Q: What does PET-MAD-S 1.6 (machine-learned potential) give for MgSrBaB2S6 (#8) (+2% biaxial strain in the (100) plane)?
A: The strain-induced change in total energy is 5.710 meV/atom and the direction-averaged in-plane stress σip (positive for tension) is 2.004 GPa.

Q: What does optB88-vdW give for Hg2GeSiAs4 (I-4) (+2% uniaxial strain along [001])?
A: The strain-induced change in total energy is 1.491 meV/atom and the uniaxial stress σ (positive in tension) is 0.947 GPa.

Task: estimate the PET-OMAD-S (machine-learned potential) result for Ta2O5 (#65) (-1% biaxial strain in the (001) plane).
Answer: strain-induced change in total energy 5.090 meV/atom and direction-averaged in-plane stress σip (positive for tension) -6.068 GPa

Q: What does PET-MAD-S 1.6 (machine-learned potential) give for AlGa2BP4 (#156) (+3% biaxial strain in the (10-10) plane, other dimensions held)?
A: The strain-induced change in total energy is 23.15 meV/atom and the direction-averaged in-plane stress σip (positive for tension) is 6.335 GPa.

Q: What does GFN1-xTB (tight binding) give for CuPt-ordered Ga2PAs (R3m) (+1% biaxial strain in the (0001) plane, other dimensions held)?
A: The strain-induced change in total energy is 2.090 meV/atom and the direction-averaged in-plane stress σip (positive for tension) is 1.437 GPa.

Q: What does PBEsol give for AgMgCl3 (#162) (+2.4% biaxial strain in the (11-20) plane)?
A: The strain-induced change in total energy is 2.873 meV/atom and the direction-averaged in-plane stress σip (positive for tension) is 0.793 GPa.

Q: What does EAM (force field) give for AlCoTi (#107) (-1% uniaxial strain along [001]) (remark: doubtful: it relaxed to a cell whose proportions differ from the given one's by over 8%)?
A: The strain-induced change in total energy is 0.211 meV/atom and the uniaxial stress σ (positive in tension) is -0.451 GPa.

Task: estimate the r2SCAN result for In7P2As3Sb2 (R3m) (-0.75% uniaxial strain along [1-100]).
Answer: strain-induced change in total energy 0.259 meV/atom and uniaxial stress σ (positive in tension) -0.459 GPa